HSE06 on r2SCAN geometries run on amorphous In-Ga-Zn-O (In:Ga:Zn = 3:2:1), In atom (bonded to 5 O; 2.86 Å from the defect) at an O vacancy (charge 0; the missing O was bonded to 2 In and 2 Ga; nearest metals In at 1.9 Å, Ga at 2.2 Å, In at 2.3 Å, Ga at 2.4 Å and In at 2.9 Å) (remark: such values missed their lab check, which had only other elements; a learned potential made the glass) finished: indium-115 quadrupolar coupling C_Q = 92 MHz
r²SCAN run on amorphous InGaZnO4 (a-InGaZnO4), Ga atom (neighbours O at 1.85, 1.93, 1.93, 1.96 and 2.09 Å; nearest metal Zn at 3.04 Å; 2.68 Å from the defect) at interstitial H (charge +1; as a hydroxyl; nearest metals In at 2.5 Å, Ga at 2.6 Å, Ga at 2.7 Å, Zn at 2.7 Å and In at 3.0 Å) (remark: such values missed their lab check; a learned potential made the glass) finished: ⁷¹Ga quadrupolar coupling constant C_Q = 17.2 MHz, EFG asymmetry parameter η = 0.36
HSE06 ΔSCF on r2SCAN+rVV10 geometries run on amorphous HfO2 with 6.7 OH per nm², C atom (bonded to 3 H and C; the higher in binding energy of 2 such) of intact adsorbed iPrOH, coverage 0.84 per nm² (remark: not checked against measurements; one small patch, and a learned potential made the glass) finished: core-level C 1s binding-energy shift (relative to C bonded to 3 H and C in gaseous iPrOH) = -0.82 eV
optB88-vdW//r2SCAN+rVV10 run on bare copper(111), reaction [C4H9S]* + CoCp2 → C5H5* + [C4H9S]Co(C5H5) (CoCp2 = bis(cyclopentadienyl)cobalt) at a full inhibitor layer of butanethiol (bound by BuSH → C4H9S* + ½ H2; 6.1 per nm²), less one molecule per cell,, surface cell area 1.48 nm² (remark: not checked against measurements; the separated products may be too high) finished: ΔE, separated reactants → separated products = 2.62 eV
r2SCAN-D4//ωB97X-D3(BJ) run on gas-phase electron–Si(O)H(OH) collision process yielding the SiH(OH)⁺ fragment ion, a neutral O atom and 2 free electrons (remark: not checked against measurements) finished: minimum energy thermochemically required for the reaction at 0 K = 14.93 eV
a mean-field microkinetic model on RPBE//rev-vdW-DF2 (worse than guessing on published processes) run on thermal atomic layer deposition of rhodium on Rh(211) with Rh(acac)(CO)2 followed by O3 and then H2, doses: 10 Pa for 2 s then 100 Pa for 10 s then 100 Pa for 10 s, with 5 s purges, acac: acetylacetonate (remark: this model missed its lab check; every site acts as a step edge in the model; the precursor already loosens a ligand as it lands; the model has no sink for the precursor's carbon, so any that stays limits growth; no sign that the precursor is stable; saturation is unsure, as dense layers rebuild the surface; near this end, the outcome rests on a by-product's vapour pressure, which is very unsure) finished: T_max of the ALD window (temperature scan from 50 to 400 °C) = 375 °C
r2SCAN+rVV10 run on wz-AlN with a cation-site Lu concentration of 33.3%, unstressed, disorder represented by a single Al32Lu16N48 quasirandom cell (remark: this method missed its lab check) finished: kt^2 = 16.0 %
r2SCAN+rVV10 run on tungsten diselenide [P63/mmc, #194], polytype 2H, tensile axis [0001], other σij = 0 finished: bond distance r_W–Se (bond with the largest elongation, ε_tensile = 0%) = 2.531 Å, bond distance r_W–Se (bond with the largest elongation, ε_tensile = 1%) = 2.532 Å, bond distance r_W–Se (bond with the largest elongation, ε_tensile = 2.5%) = 2.532 Å, bond distance r_W–Se (bond with the largest elongation, ε_tensile = 5%) = 2.533 Å, bond distance r_W–Se (bond with the largest elongation, ε_tensile = 7.5%) = 2.533 Å, bond distance r_W–Se (bond with the largest elongation, ε_tensile = 8.8%) = 2.533 Å
ωB97X-D3(BJ) run on the gas-phase oxidative addition Rh(acac)(CO) + HI → RhH(acac)I(CO), acac: acetylacetonate finished: Hirshfeld charge of the rhodium atom in the product = 0.38 e
RPBE//rev-vdW-DF2 run on an adlayer of atomic O on Pt(111), 1.29 nm² cell (remark: the surface itself rearranges; at best metastable in rev-vdW-DF2) finished: mean reaction energy per adsorbate for forming the adlayer from O2(g), at 11.7 nm⁻² = -0.20 eV
optB88-vdW//rev-vdW-DF2 run on Ti(CH3)Cl on N/Ti-terminated TiN(100) (remark: the same calculation in rev-vdW-DF2 missed its lab check) finished: formation energy ΔEf with respect to solid titanium and gaseous CH4, HCl and H2 = -1.63 eV
scalar-relativistic Hartree-Fock run on isolated system of one neutral gold atom and one neutral lead atom, lowest electronic state found, classical scattering, repulsive part of the potential, vs. center-of-mass energy (remark: not checked against measurements) finished: cross section for momentum transfer at an energy of 100 eV = 6.28 Å², cross section for momentum transfer at an energy of 300 eV = 4.19 Å², cross section for momentum transfer at an energy of 1000 eV = 2.46 Å², cross section for momentum transfer at an energy of 3000 eV = 1.41 Å²
harmonic transition-state theory on optB88-vdW//rev-vdW-DF2 run on formation of iPr-amd* and SiI* from SiIN(C(CH3)(NCH(CH3)2))(CH(CH3)2)* on the CoSi2(111) surface terminated by Si atoms, iPr-amd: N,N'-diisopropylacetamidinate (remark: the same calculation in rev-vdW-DF2 missed its lab check on barriers) finished: log10 of the forward rate coefficient in s⁻¹ at 200 °C = -0.3, log10 of the forward rate coefficient in s⁻¹ at 300 °C = 2.0, log10 of the forward rate coefficient in s⁻¹ at 400 °C = 3.6, lg(k_rev/s⁻¹) at 300 °C, site-normalised, unit coverages = 4.5
scalar-relativistic CCSD(T) run on an isolated pair of neutral V atoms, lowest electronic state found, classical scattering by the repulsive part of the potential, by centre-of-mass energy (remark: not checked against measurements) finished: cross section for momentum transfer at an energy of 100 eV = 2.82 Å², cross section for momentum transfer at an energy of 300 eV = 1.78 Å², cross section for momentum transfer at an energy of 1000 eV = 0.980 Å², cross section for momentum transfer at an energy of 3000 eV = 0.478 Å²
rev-vdW-DF2 run on a 6-atom Co cluster on α-cristobalite SiO2(101) with 4.9 Si-CH3 per nm², lowest form found, unreacted with the surface (remark: the same calculation in r2SCAN+rVV10 missed its lab check; rests on an intact structure that is metastable against reacting with the surface) finished: binding energy per atom relative to isolated adatoms (positive = bound) = 2.54 eV, energy per atom relative to the bulk metal = 2.29 eV, energy released per atom on forming the adsorbed cluster from free gas-phase atoms (positive if exothermic) = 2.88 eV, binding energy relative to separate adsorbed clusters of 4 and 2 atoms (positive if bound) = 4.35 eV, binding energy relative to separate adsorbed clusters of 3 and 3 atoms (positive if bound) = 5.28 eV
r²SCAN run on ruthenium aluminide [Pm-3m, #221], hafnium replacing aluminum at the fault corresponding to the peak of the [001](110) GSFE curve (remark: this method probably overstates the magnetism) finished: QTAIM charge of Hf in the site adjacent to the fault plane = 1.60 e, nearest-neighbour distance of Hf at the site closest to the fault plane = 2.528 Å, QTAIM charge of Hf at a site remote from the fault = 1.62 e, nearest-neighbor distance of Hf far from the fault = 2.656 Å
ωB97M-V without VV10//ωB97X-D3(BJ) run on gaseous AlH2F, name: fluorodihydridoaluminium finished: permanent dipole moment (PDM) = 1.41 D
transition-state theory on rev-vdW-DF2//r2SCAN+rVV10 run on Si(100)-(2×1) with H-Si-Si-H surface dimers (one H per dimer atom), MoCl5 adsorbed, in-plane cell area 1.18 nm², pressure of the gas 10 Pa (remark: not checked against measurements) finished: log10 θeq of the intact molecule at 250 °C, neglecting reactions = -6.4
PBE0-D3(BJ)//ωB97X-D3(BJ) run on Sb⁻ formation via the gas-phase ion-pair process Sb(SiH3) + e → Sb⁻ + SiH3⁺ + e (remark: not checked against measurements) finished: minimum energy thermochemically required for the reaction at 0 K = 9.40 eV
PBE0-D3(BJ)//ωB97X-D3(BJ) run on gas-phase dissociative ionization e⁻ + LaMe2(OH) → LaMe(OH) + CH3⁺ + 2 e⁻ (remark: not checked against measurements) finished: minimum energy thermochemically required for the reaction at 0 K = 12.51 eV
r2SCAN with a full core hole run on amorphous In-Ga-Zn-O (In:Ga:Zn = 3:1:1), O atom (neighbours Ga at 1.91 Å (which has 5 O), Zn at 1.98 Å (4 O), Zn at 2.06 Å (5 O), In at 2.08 Å (6 O); 3.38 Å from the defect) at an O vacancy (charge 0; the missing O was bonded to 2 In and 1 Zn; nearest metals In at 1.7 Å, Zn at 1.8 Å, In at 1.9 Å, In at 3.3 Å and Zn at 3.3 Å), 1 eV line broadening, absolute energy scale set by the measured peak of ZnO (remark: not checked against measurements; a learned potential made the glass; it may ionize in a larger cell; includes a lasting rearrangement of the glass) finished: O K-edge absorption intensity at the top of peak 1 of 2 (as a cross section) = 1.18 Mb, oxygen K-edge photoabsorption cross section at peak 2 of 2 = 0.98 Mb
G₀W₀@r2SCAN + r2SCAN+rVV10 relaxation energies run on alpha-germanium selenide [Pnma, #62], Ni_i (remark: a lower state may be missing; less sure for a partly filled d or f shell; not converged with the cell's size; not checked against measurements) finished: charge-state transition level (+/0) referenced to the VBM = 0.56 eV
r2SCAN on r2SCAN+rVV10 geometries run on non-crystalline MgAl2O4, reaction Mg-O + H2O → Mg-OH + H-O of one molecule with one Mg-O bond, at a representative 2.2 Å Mg–O bond, with the attacked Mg coordinated by 5 O, and the leaving O by 2 Al and 2 Mg at 90°, 95° and 106° to that bond (remark: the same calculation in r2SCAN+rVV10 missed its lab check on reaction energies; a learned potential made the glass; other bonds change too; the search is unsure in glasses with a metal) finished: energy of reaction from the separated gas molecule and glass, negative when energetically favored = 0.52 eV
PBE0-D3(BJ)//ωB97X-D3(BJ) run on the gas-phase ion-pair formation e⁻ + AlH2(OSiH3) → AlH(OSiH3)⁺ + H⁻ + e⁻ (remark: not checked against measurements) finished: minimum energy thermochemically required for the reaction at 0 K = 9.89 eV
optB88-vdW//rev-vdW-DF2 run on CoCp2 adsorbed on Al/Co-terminated CoAl(110) (remark: the same calculation in rev-vdW-DF2 missed its lab check; the program warned about an electronic state) finished: adsorption energy, with more negative values meaning stronger binding = -1.22 eV, formation energy w.r.t. Co(s) + CH4(g) + H2(g) = 11.15 eV
optB88-vdW//rev-vdW-DF2 run on the reaction Mo(NH)(OH)* + H* → Mo(NH)* + H2O* on Mo/N-terminated β-Mo2N(001) (remark: this method puts whole depositions too far uphill; the program warned about an electronic state) finished: ΔE of reaction with adsorbates at infinite separation = 1.98 eV
PBEsol run on polar orthorhombic (Pca21) Hf0.5Zr0.5O2 with Ba on 3.12% of the cation sites and compensating vacancies on 1.56% of the O sites, (111) film at 0% biaxial strain, one quasi-random Zr16Hf15BaO63 cell, single domain, axis 1 the long one and 3 along the polarization as counted from fluorite (remark: not checked against measurements) finished: e33 = -1.46 C m⁻², e31 = -1.50 C m⁻², e32 = -1.72 C m⁻², e15 = -0.25 C m⁻², e24 = 0.64 C m⁻²
HSE06 on r2SCAN geometries run on In2O3 (space group Ia-3) with 4.17% of the O atoms replaced by H (1.9×10²¹ cm⁻³), neutral dopants in a periodic supercell, undoped r2SCAN lattice parameters, without SOC (remark: not checked against measurements; the Fermi level is uncertain) finished: Fermi energy measured from the bottom of the conduction band = 1.283 eV
scalar-relativistic r2SCAN run on isolated system of one neutral cadmium atom and one neutral platinum atom, unrestricted formalism, lowest electronic state obtained finished: ⟨S^2⟩ at 1.5 Å separation = 0.00, ⟨S^2⟩ at 1.6 Å separation = 0.00, ⟨S^2⟩ at 1.8 Å separation = 0.00, ⟨S^2⟩ at 2 Å separation = 0.00, ⟨S^2⟩ at 2.2 Å separation = 0.12, ⟨S^2⟩ at 2.4 Å separation = 0.47
RPBE//PBE0-D3(BJ) run on gas-phase reaction SiCl3OH → SiCl2OH + Cl (remark: not checked against measurements) finished: ΔH_rxn at 298 K = 417.7 kJ mol⁻¹
r²SCAN run on diffusion of the Al self-interstitial along the coincidence interface of RuAl(110) with Ta-terminated WC-type TaN(0001), 6:10 surface unit cells, twist angle 24.7°, in-plane strain in TaN of 1.6% and -0.5% (remark: this method missed its lab check; an idealized interface) finished: activation energy for migration along [001] = 1.25 eV, activation energy for migration along [1-10] = 1.25 eV
binary-encounter-Bethe (BEB) theory on Hartree-Fock orbitals with an ωB97M-V threshold run on gaseous CuCl(NMe3), name: chloro(trimethylamine)copper (remark: not checked against measurements; its ionization threshold is unsure; Hartree-Fock's electronic state may differ from DFT's) finished: maximum total electron-impact ionization cross section = 16.2 Å², position of the maximum in the electron ionisation cross-section = 84 eV